Compound	Symmetry	Functional	Result
monoclinic Ni3Rb2F8	C2/m, #12	r2SCAN+U shifted to the HSE06 gap	E_onset (direct absorption, α = 1/μm) 6.38 eV; calculated onset–gap separation (E_onset − E_gap) 0.46 eV; E_onset (direct absorption, α = 10/μm) 7.91 eV; coefficient of direct absorption for 589 nm light 0.00 per μm; ideal PCE at 0.5 μm absorber thickness (direct transitions only) 0.0 %
La2MgPd4Si3	P-4m2	DFT-r2SCAN	ε2^inter(0.5 eV) 86; ε2^inter(0.75 eV) 55; ε2^inter(1 eV) 25; ε2^inter(1.25 eV) 19; ε2^inter(1.5 eV) 15; ε2^inter(2 eV) 12
orthorhombic Y7SbP5	Cmcm, #63	r2SCAN+rVV10	average Y Bader charge 1.69 e; average Sb Bader charge -1.94 e; average P Bader charge -1.98 e
triclinic CoH4C6O3	P-1, #2	r2SCAN+rVV10	average Co Bader charge 0.70 e; average H Bader charge 0.07 e; average C Bader charge 0.44 e; average O Bader charge -1.21 e
monoclinic Pt2Ba3As4	C2/m, #12	r2SCAN+rVV10	ε2^inter(0.5 eV) 12; ε2^inter(0.75 eV) 5.4; ε2^inter(1 eV) 6.7; ε2^inter(1.25 eV) 12; ε2^inter(1.5 eV) 16; ε2^inter(2 eV) 16
triclinic C16H20MnN8O6	P-1, #2	DFT-HSE06	calculated smallest direct band-gap energy Eg,dir 1.89 eV
tetragonal AlIn3Zn4La2	P-4m2, #115	DFT-r2SCAN	electron occupation of the 5d subshell per lanthanum atom 2.4; centroid of the occupied La 5d PDOS (EF = 0) -2.01 eV; electron occupation of the 4f subshell per lanthanum atom 0.1; centroid of the occupied La 4f PDOS (EF = 0) -1.39 eV; electron occupation of the 3d subshell per zinc atom 9.9; centroid of the occupied Zn 3d PDOS (EF = 0) -7.56 eV
orthorhombic Al2AuCa	Cmcm, #63	DFT-r2SCAN	cell volume per atom 20.1 A^3/atom